1. BiSb3O2S4, ultrathin sheet: DFT (PBEsol) ΔH_f -0.6 eV atom⁻¹
2. wurtzite InP (space group No. 186): DFT (PBE) (remark: doubtful: it includes the strain energy of another functional's geometry) ΔH_f -0.2 eV atom⁻¹; vs measured: InP (F-43m): formation enthalpy = -88.7 kJ/mol (298 K)